First-principles data

Task: estimate the rigid-ion Morse (force field) result for brookite (TiO2) (ε_biax = +3% in the (100) plane).
Answer: lowest zone-center optical phonon frequency (negative if imaginary) 140.5 cm^-1

Task: estimate the Stillinger-Weber (force field) result for CdZn7S6Te2 [P3m1].
Answer: lowest zone-center optical phonon frequency (negative if imaginary) 30.02 cm^-1

Q: What does PET-OMat-S (machine-learned potential) give for InScN2 [C2/m, no. 12]?
A: The lowest zone-center optical phonon frequency (negative if imaginary) is 120.1 cm^-1.

Task: estimate the DFT-PBEsol result for rock-salt SnSe (ε_biax = -0.8% in the (001) plane).
Answer: lowest zone-center optical phonon frequency (negative if imaginary) 41.21 cm^-1

Q: What does MEAM (force field) give for Mn2Fe3Co3 [Pmm2]?
A: The lowest zone-center optical phonon frequency (negative if imaginary) is 89.56 cm^-1.

Task: estimate the DFT-PBE result for δ-WC.
Answer: lowest zone-center optical phonon frequency (negative if imaginary) 576.2 cm^-1

Task: estimate the PBE+D3 result for InTe [R3m, no. 160] (lattice fixed to that of InSe).
Answer: lowest zone-center optical phonon frequency (negative if imaginary) 34.50 cm^-1

Task: estimate the DFT-PBE result for delta-WN [P-6m2, no. 187] (pressurized to 4 GPa).
Answer: lowest zone-center optical phonon frequency (negative if imaginary) 464.5 cm^-1